{"compound": "Ca2(BH4)3Cl", "space_group": "C2221", "method": "DFT-r2SCAN", "high-frequency dielectric constant ε_∞ (r2SCAN)": 2.77}
{"compound": "zinc metaarsenite", "space_group": "P42/mbc, tetragonal", "method": "DFT-r2SCAN", "high-frequency dielectric constant ε_∞ (r2SCAN)": 3.85}
{"compound": "cubic cesium sodium lanthanum bromide", "method": "DFT-r2SCAN", "high-frequency dielectric constant ε_∞ (r2SCAN)": 2.91}
{"compound": "lead hafnate", "space_group": "R3c, rhombohedral", "method": "DFT-r2SCAN", "high-frequency dielectric constant ε_∞ (r2SCAN)": 5.42}
{"compound": "MgBeC", "space_group": "P63/mmc, hexagonal", "method": "DFT-r2SCAN", "high-frequency dielectric constant ε_∞ (r2SCAN)": 10.61}
{"compound": "KNaCl2", "space_group": "R-3m, rhombohedral", "method": "DFT-r2SCAN", "high-frequency dielectric constant ε_∞ (r2SCAN)": 2.37}
{"compound": "Ba3(AsO4)2", "space_group": "R-3m", "method": "DFT-r2SCAN", "high-frequency dielectric constant ε_∞ (r2SCAN)": 3.29}
{"compound": "HZO", "space_group": "Pm, monoclinic", "method": "DFT-r2SCAN", "high-frequency dielectric constant ε_∞ (r2SCAN)": 4.86}